Calculated properties

PdGa₂O₃ [R-3m] by r²SCAN (remark: the magnetic order is undecided) -> highest magnetic moment on any atom 0.60 μB, μ_0M 0.11 T, spin polarization ratio at the Fermi energy (absolute value) 74 %, energy of the lowest non-ferromagnetic order relative to the ferromagnetic state 0.0 meV per magnetic atom
Cu₂CrO₅ [I4₁/a] by r2SCAN+U -> modulus of elasticity in shear 44 GPa, modulus of elasticity 114 GPa
Ba₃SrO₃ [P2₁/m] by r²SCAN (remark: the magnetic order is undecided) -> highest magnetic moment on any atom 0.07 μB, μ_0M 0.02 T, spin polarization ratio at the Fermi energy (absolute value) 11 %
CoPtIn [Cmcm] by r²SCAN -> highest magnetic moment on any atom 2.09 μB, μ_0M 0.51 T, spin polarization ratio at the Fermi energy (absolute value) 27 %, energy of the lowest non-ferromagnetic order relative to the ferromagnetic state 6 meV per magnetic atom
ZrNb3Mn8 [P-4m2] by r²SCAN -> volumetric mass density 7.43 g/cm^3, decomposition energy ΔE_d (compound minus competing phases) 29 meV atom⁻¹, cohesive energy E_c 4.28 eV per atom, Fermi-level density of states 0.78 per eV per atom
CaCrSi₂O₆ [C2/c] by r2SCAN+U -> enthalpy of formation -2.96 eV per atom
AgCu₂AsS₄(230) [Pmn2₁] by r²SCAN -> specific surface energy 0.29 J m-2
CuNiCoSnS₄ [P1] by r2SCAN+rVV10 -> highest magnetic moment on any atom 2.16 μB, μ_0M 0.00 T, energy of the lowest non-ferromagnetic order relative to the ferromagnetic state -15 meV per magnetic atom
InVO₃ [Pnma] by r2SCAN+U -> calculated E_g (direct) 1.10 eV
CuSi₃ [Imma] by r²SCAN -> volumetric mass density 3.43 g/cm^3, decomposition energy ΔE_d (compound minus competing phases) 75 meV atom⁻¹, cohesive energy E_c 4.43 eV per atom, Fermi-level density of states 0.15 per eV per atom
Ba₂HgF₆ [Cmce] by r²SCAN -> calculated band gap 3.23 eV
Ni₂WAl [P-1] by r²SCAN -> decomposition energy ΔE_d (compound minus competing phases) 80 meV atom⁻¹, Fermi-level density of states 0.55 per eV per atom
Mn₂CuGa [P4/mmm] by r²SCAN -> modulus of elasticity in shear 50 GPa, modulus of elasticity 128 GPa
ScRe₂CoB₃(113) [Cmcm] by r²SCAN -> specific surface energy 2.54 J m-2
Ba4Ni2O7 [C2/m] by r²SCAN -> occupied O p-band center -2.07 eV
MnHf₂MoN₂ [Pmma], double counting: following, bands: pbesol, kelvin: 600 by PBEsol+DMFT at 600 K, paramagnetic -> DMFT spectral gap in the paramagnetic state 0.0 eV, DMFT mass enhancement 1.63, DMFT electronic specific heat coefficient per formula unit 9.5 mJ/(mol K²), DMFT local moment m_loc on long timescales 0.85 μB, instantaneous local moment from dynamical mean-field theory 2.27 μB
Tl₃FeI₅ [Pma2] by r2SCAN+U+rVV10 -> net spin moment 0.00 μB/atom
Ti₂W₈Fe₅ [P4₂/mnm] by PBEsol -> average volume per atom 13.8 Å³/atom
trivanadium pentoxide [P-1] by r2SCAN+U -> bulk modulus K 211 GPa [experiment: V3O5 (P2/c): bulk modulus 269 GPa (single crystal, isothermal, linear PV fit, diamond anvil cell XRD)]
Li₄MoO₄ [Cmcm] by r²SCAN -> calculated E_g (direct) 1.06 eV
TcClF₃ [Pc] by r2SCAN+rVV10 -> highest magnetic moment on any atom 1.50 μB, μ_0M 0.00 T, energy of the lowest non-ferromagnetic order relative to the ferromagnetic state -13 meV per magnetic atom
Re₆MnB₃ [P6₃mc] by r²SCAN -> net spin moment 0.00 μB/atom
Ba10Ni5O17 [C2/m] by r²SCAN -> bulk modulus K 88 GPa
PrNd₃(100) [I4/mmm] by r²SCAN -> specific surface energy 0.84 J m-2